First-principles data

crystal & space group & method & remark & result \\
\hline
MnTeS$_{4}$ & P2/m, #10 & r²SCAN+rVV10 & - & largest spin moment within a sphere 2.92 μB \\
V$_{6}$CrAl & Amm2, #38 & r²SCAN & - & states at the Fermi level per eV per atom of its element (V 3d) 1.18; states at the Fermi level per eV per atom of its element (Cr 3d) 1.02; states at the Fermi level per eV per atom of its element (Al 3p) 0.30 \\
ScZrAs$_{2}$ & P4/mmm, #123 & r²SCAN & - & band centre from the Fermi level (filled shells, As 4p) -3.65 eV \\
Nb$_{2}$PtGa & P4/mmm, #123 & r²SCAN & - & electrons per atom (filled shells, Ga 4p) 2.3; band centre from the Fermi level (filled shells, Ga 4p) -3.43 eV \\
TiV$_{3}$Mo$_{3}$ & P$\bar{1}$, #2 & r²SCAN & - & nearest neighbours (V–V) 2.58 Å; nearest neighbours (Mo–Mo) 2.61 Å; nearest neighbours (V–Mo) 2.62 Å; nearest neighbours (Ti–Mo) 2.65 Å \\
Al$_{2}$AsS$_{4}$ & P4/nnc, #126 & r²SCAN & - & distance to the next valence band 0.00 eV \\
HoPdAs & Pnma, #62 & r²SCAN & metallic, and in good metals electrons carry most of the heat & bulk over shear modulus 2.09; longitudinal sound speed 4.38 km/s; transverse sound speed 2.36 km/s; mean sound speed 2.64 km/s; Debye temperature 295 K; minimum lattice thermal conductivity 0.71 W/(m K) \\
NaLaTe$_{2}$O$_{8}$ & I$\bar{4}$, #82 & r²SCAN & - & distance to the next valence band 0.00 eV \\